DFT results

formula, space group, method, remark, ratio of bulk modulus to shear modulus, longitudinal wave velocity [km s⁻¹], transverse elastic wave velocity vt [km s⁻¹], Debye sound velocity vD [km s⁻¹], Debye characteristic temperature [K], lower limit of lattice thermal conductivity [W/(m·K)]
tetragonal La2FeNi3As4, P-4m2, DFT (r2SCAN), "metallic, and in good metals electrons carry most of the heat", 1.99, 4.96, 2.72, 3.03, 349, 0.87
hexagonal PrIr3B2, P6/mmm, DFT (r2SCAN), "metallic, and in good metals electrons carry most of the heat", 3.02, 4.73, 2.27, 2.55, 316, 0.90
hexagonal W2Te3Se, P-6m2, r2SCAN+rVV10, -, 1.27, 3.07, 1.90, 2.09, 215, 0.46
triclinic K2Fe(SO4)2·2H2O, P-1, r2SCAN+U, -, 2.04, 4.69, 2.55, 2.85, 373, 1.1
tetragonal ScPtAl5, P4/mmm, DFT (r2SCAN), "metallic, and in good metals electrons carry most of the heat", 1.64, 6.21, 3.60, 4.00, 461, 1.1
orthorhombic ScMgAg4, Cmmm, DFT (r2SCAN), "metallic, and in good metals electrons carry most of the heat", 3.26, 4.05, 1.89, 2.13, 241, 0.63
monoclinic Pd4CuSn, C2/m, DFT (r2SCAN), "metallic, and in good metals electrons carry most of the heat", 5.20, 4.31, 1.69, 1.91, 230, 0.70
PtAlO2, R-3m, DFT (r2SCAN), "metallic, and in good metals electrons carry most of the heat", 1.94, 6.29, 3.48, 3.87, 529, 1.5
orthorhombic TaWB3, Cmcm, DFT (r2SCAN), "metallic, and in good metals electrons carry most of the heat", 1.53, 6.76, 4.00, 4.43, 620, 1.8
bøgvadite (Na2Ba2SrAl4F20), -, DFT (r2SCAN), -, 2.25, 5.19, 2.74, 3.06, 389, 1.1
tetragonal Mo2Ru5AlB2, P4/mbm, DFT (r2SCAN), "metallic, and in good metals electrons carry most of the heat", 1.55, 7.36, 4.33, 4.80, 619, 1.7
monoclinic Fe3Se4, C2/m, DFT (r2SCAN), "metallic, and in good metals electrons carry most of the heat", 1.82, 2.95, 1.66, 1.85, 201, 0.46